Calculated properties

When the (10-10) surface of Sc3RuPt2 in P-3m1 (11.8 Å film) is calculated with hybrid DFT (HSE06) (remark: doubtful), the density of states within about 0.2 eV of the Fermi energy is 0.386 states/eV per atom.
When a (10-10) film of Sc3Ru2NiSn3 (about 13 Å thick (on the ordered crystal's own axes), with Lu for the outermost Sc) is calculated with hybrid DFT (HSE06), the density of states within about 0.2 eV of the Fermi energy is 0.654 states/eV per atom.
We ran vdW-DF-cx on a (11-20) slab of TiNbMo2N4 in P-6m2 (5.7 Å thick film) and found that its density of states within about 0.2 eV of the Fermi energy is 0.644 states/eV per atom.
We ran DFT-PBEsol on InAu2SnBi in C2/m and found that its density of states within about 0.2 eV of the Fermi energy is 0.407 states/eV per atom.